Simulation summary

Crystal & Space group & System & Functional & Mean outward shift of the defect site's first shell of neighbours [Å] & Largest shift of a host atom [Å] \\
\hline
Sc5SbBi4 & Immm & neutral Bi vacancy (site 1 of 2), 30-atom cell & r2SCAN & 0.039 & 0.049 \\